DFT results

AgFeRh4Al2 in P4/mmm was studied in r2SCAN+rVV10, where its D(E) averaged from about 0.2 eV below to about 0.2 eV above E$_{F}$ equals 0.411 states/eV per atom, its spin polarization near E$_{F}$ equals -25.95 % and its max. atomic spin moment m$_{s}$ equals 3.446 Bohr magnetons.
Ni$_{3}$AuIn$_{2}$ in P6/mmm, No. 191 (-2.4% isotropic strain within the (0001) plane) was studied in PBEsol, where its D(E) averaged from about 0.2 eV below to about 0.2 eV above E$_{F}$ equals 0.793 states/eV per atom, its E$_{strain}$ equals 18.22 meV/atom and its average in-plane stress (tensile positive) equals -7.777 GPa.